Calculated properties

Al$_4$AsGa$_2$PSb$_4$ (space group P3m1)
functional: GGA-PBE
D$_{calc}$: 4.253 g cm⁻³
nearest-neighbor distance averaged over all atoms: 2.561 angstrom
a-axis lattice constant: 4.259 angstrom
c-axis length: 20.89 angstrom
average distance d$_{avg}$ from P to the 4 nearest atoms: 2.505 angstrom
average distance d$_{avg}$ from As to the 4 nearest atoms: 2.549 angstrom

BiLi$_2$NbO$_6$ (space group R$\bar{3}$), (11$\bar{2}$0) slab, 7.8 Å film
functional: vdW-DF-cx
theoretical lowest direct bandgap: 0.946 eV